Crystal  Symmetry  System  Functional  Height of the impurity acceptor level above the valence-band edge [eV]  min(E$_{T}$ − E$_{V}$, E$_{C}$ − E$_{T}$) for the deepest defect level [eV]
ZnTlCl$_{3}$  Pnma, orthorhombic  Li atom occupying a Zn lattice site (LiZn)  r²SCAN+rVV10, against HSE06's band edges  0.99  0.99
SnThCl$_{6}$  P-6, hexagonal  S atom occupying a Cl lattice site (SCl)  r²SCAN+rVV10, against HSE06's band edges  0.96  0.96
Zn$_{3}$K$_{2}$S$_{4}$  P-4m2, tetragonal  P atom occupying a S lattice site (PS)  r²SCAN, against HSE06's band edges  0.88  0.88
kyawthuite (BiSbO$_{4}$)  C2/c, monoclinic  Ge atom occupying a Sb lattice site (GeSb)  r²SCAN, against HSE06's band edges  0.96  0.96